clean Cu(110), surface Cu atom (bonded to H and 7 Cu; 0.1 Å above the adsorbate-free surface's top heavy atom; one of 2 alike) beside the adsorbed product of the step NH3 → NH2* + H* (NH3 dissociates at a bond to H), θ = 0.93 nm⁻² by PBEsol ΔSCF on r2SCAN+rVV10 geometries (remark: the product may have lower forms) → core-level Cu 2p3/2 binding energy (from the Fermi level, calibrated to one measured line) 932.59 eV, core-level Cu 2p3/2 binding-energy shift (relative to the substrate's own line) -0.22 eV
bare Cu2O(111) surface, surface Cu atom (bonded to O, and to O of the adsorbate; 0.6 Å below the adsorbate-free surface's top heavy atom) beside reacted CF3COOH (split into C2F3O2 (on Cu) and H (on O)), θ = 0.81 nm⁻² by HSE06 ΔSCF on r2SCAN+rVV10 geometries (remark: its lab check passed, but had no case like this; another termination may be more stable; the surface is metastable, as it has a lower form; includes a rearrangement of the slab; its calibration, in a metal, may not carry over; other products may be lower; less sure for a transition metal in a compound) → core-level Cu 2p3/2 binding energy (from the vacuum level of the adsorbate-free surface, calibrated to one measured line) 937.64 eV